Calculated properties

HSE06 predicts that BaSr4N2Se2 (C2/m) has a transverse speed of sound in a polycrystal of 2.126 km/s and an elastic Debye temperature of 234.8 K.

PBEsol predicts that Mg6HgSe3Te4 (R3m) has a calculated smallest direct gap of 0.781 eV.

r2SCAN+D3(BJ) predicts that HfZr4S3Se7 (P3m1) (+3% uniaxial strain along [11-20]) has a volume of 25.1 Å³ per atom.

HSE06 predicts that inverse Heusler Mn2NiGa (F-43m) has a formation energy of -0.22 eV per atom.

HSE12s predicts that V3Cr2W7 (Immm) (biaxially strained by +3.6% in the (100) plane, cell otherwise fixed) has a calculated band gap of 0.00 eV.

r2SCANh predicts that Al5As2Sb3 (I-4m2) has a calculated band gap of 1.58 eV.

PBEsol predicts that KB2SbO6 (R-3) has a formation energy of -2.09 eV per atom.

PET-OMat-S (machine-learned potential) predicts that Hf3Sc2Zn (P4/mmm) has a shear modulus (Hill average) of 37.23 GPa, a Young's modulus (Hill average) of 96.87 GPa, an elastic constant C11 of 126.1 GPa, an elastic constant C12 of 52.66 GPa, an elastic constant C13 of 64.22 GPa and an elastic constant C33 of 114.8 GPa.

vdW-DF-C09 predicts that Y3Au2Zn (P4/mmm) has a calculated band gap of 0.00 eV.

r2SCAN gives Ba2MgF6 (I4/mmm) (biaxial ε∥ = +0.75%, (001) plane) an energy relative to the unstrained cell of 0.617 meV/atom and a mean in-plane stress, positive in tension of 0.878 GPa.

PBEsol gives Pt3Al (I4/mcm) a volume of 14.5 Å³ per atom.

rev-vdW-DF2 gives SrCaGe2TeS3 (Pm) a hole mass (harmonic mean over directions) of 1.130 m_e.